Simulation summary

With r2SCAN+rVV10 shifted to the HSE06 gap, we obtain for Sc2Br2Cl (space group C2/m) a long-wavelength refractive index of 2.62, a high-frequency relative permittivity of 6.89, an index of refraction n for 589 nm light of 1.76, a zero-frequency electronic birefringence Δn(0) of 0.104, a Δn(589 nm) of 0.383 and a threshold energy for direct absorption of 1 per micrometer of 1.27 eV.
Calculations on C12H11N2O8V (space group P2_1/m) with r2SCAN+rVV10 shifted to the HSE06 gap yield a long-wavelength refractive index of 1.82, a high-frequency relative permittivity of 3.30, an index of refraction n for 589 nm light of 1.87, a zero-frequency electronic birefringence Δn(0) of 0.301, a Δn(589 nm) of 0.345 and an Abbe number Vd of 20.
Calculations on Tl3Mg2US6 (space group C2/m) with r2SCAN shifted to the HSE06 gap yield a long-wavelength refractive index of 2.64, a high-frequency relative permittivity of 6.95, an index of refraction n for 589 nm light of 2.86, a zero-frequency electronic birefringence Δn(0) of 0.149, a Δn(589 nm) of 0.186 and a threshold energy for direct absorption of 1 per micrometer of 2.74 eV.
Calculations on CaAuBr4 (space group P2_1/c) with r2SCAN+rVV10 shifted to the HSE06 gap yield a long-wavelength refractive index of 2.19, a high-frequency relative permittivity of 4.80, an index of refraction n for 589 nm light of 2.38, a zero-frequency electronic birefringence Δn(0) of 0.292, a Δn(589 nm) of 0.208 and a threshold energy for direct absorption of 1 per micrometer of 1.29 eV.
Calculations on Sc2(SeO3)2(SeO4) (space group P2_1/c) with r2SCAN shifted to the HSE06 gap yield a long-wavelength refractive index of 1.81, a high-frequency relative permittivity of 3.26, an index of refraction n for 589 nm light of 1.84, a zero-frequency electronic birefringence Δn(0) of 0.135, a Δn(589 nm) of 0.146 and an Abbe number Vd of 38.
With r2SCAN+U shifted to the HSE06 gap, we obtain for Sr2NiV11O22 (space group Pm) a long-wavelength refractive index of 2.70, a high-frequency relative permittivity of 7.30, an index of refraction n for 589 nm light of 2.83, a zero-frequency electronic birefringence Δn(0) of 0.244, a Δn(589 nm) of 0.725 and a threshold energy for direct absorption of 1 per micrometer of 1.49 eV.
Calculations on RbSrBeBr5 (space group C2/c) with r2SCAN+rVV10 shifted to the HSE06 gap yield a long-wavelength refractive index of 1.70, a high-frequency relative permittivity of 2.88, an index of refraction n for 589 nm light of 1.72, a zero-frequency electronic birefringence Δn(0) of 0.019, a Δn(589 nm) of 0.020 and an Abbe number Vd of 38.
Calculations on CuCm2(SO4)2(TeO3)2 (space group P-1) with r2SCAN shifted to the HSE06 gap yield a long-wavelength refractive index of 1.81, a high-frequency relative permittivity of 3.26, an index of refraction n for 589 nm light of 1.83, a zero-frequency electronic birefringence Δn(0) of 0.082, a Δn(589 nm) of 0.091 and an Abbe number Vd of 53.
Calculations on BaPtV2O8 (space group C2/m) with r2SCAN shifted to the HSE06 gap yield a long-wavelength refractive index of 2.12, a high-frequency relative permittivity of 4.48, an index of refraction n for 589 nm light of 2.20, a zero-frequency electronic birefringence Δn(0) of 0.049, a Δn(589 nm) of 0.059 and an Abbe number Vd of 17.
Calculations on NiP3O9 (space group P-1) with r2SCAN+U shifted to the HSE06 gap yield a long-wavelength refractive index of 1.87, a high-frequency relative permittivity of 3.51, an index of refraction n for 589 nm light of 1.31, a zero-frequency electronic birefringence Δn(0) of 0.475, a Δn(589 nm) of 0.675 and a threshold energy for direct absorption of 1 per micrometer of 1.45 eV.
Calculations on RbIrTeO6 (space group P312) with r2SCAN shifted to the HSE06 gap yield a long-wavelength refractive index of 2.14, a high-frequency relative permittivity of 4.59, an index of refraction n for 589 nm light of 1.56, a zero-frequency electronic birefringence Δn(0) of 0.384, a Δn(589 nm) of 0.471 and a threshold energy for direct absorption of 1 per micrometer of 1.81 eV.
Calculations on Ba3Rh2RuO9 (space group R3m) with r2SCAN shifted to the HSE06 gap yield a long-wavelength refractive index of 2.82, a high-frequency relative permittivity of 7.95, an index of refraction n for 589 nm light of 2.91, a zero-frequency electronic birefringence Δn(0) of 0.794, a Δn(589 nm) of 0.319 and a threshold energy for direct absorption of 1 per micrometer of 1.51 eV.
With r2SCAN+rVV10 shifted to the HSE06 gap, we obtain for Na5USe5 (space group C2/m) a long-wavelength refractive index of 2.29, a high-frequency relative permittivity of 5.23, an index of refraction n for 589 nm light of 2.87, a zero-frequency electronic birefringence Δn(0) of 0.032, a Δn(589 nm) of 0.368 and a threshold energy for direct absorption of 1 per micrometer of 2.12 eV.
With r2SCAN+rVV10 shifted to the HSE06 gap, we obtain for C13H16O2 (space group P-1) a long-wavelength refractive index of 1.69, a high-frequency relative permittivity of 2.86, an index of refraction n for 589 nm light of 1.72, a zero-frequency electronic birefringence Δn(0) of 0.181, a Δn(589 nm) of 0.200 and an Abbe number Vd of 32.
With r2SCAN+U+rVV10 shifted to the HSE06 gap, we obtain for Tl2CaMnBr6 (space group R-3) a long-wavelength refractive index of 1.99, a high-frequency relative permittivity of 3.98, an index of refraction n for 589 nm light of 2.06, a zero-frequency electronic birefringence Δn(0) of 0.039, a Δn(589 nm) of 0.043 and an Abbe number Vd of 23.
With r2SCAN shifted to the HSE06 gap, we obtain for RbPm2F7 (space group Cmmm) a long-wavelength refractive index of 1.45, a high-frequency relative permittivity of 2.09, an index of refraction n for 589 nm light of 1.45, a zero-frequency electronic birefringence Δn(0) of 0.010, a Δn(589 nm) of 0.010 and an Abbe number Vd of 90.